## tetragonal Ta4Ir5Bi5 (I-4)
TASK results
calculated direct band gap: 1.462 eV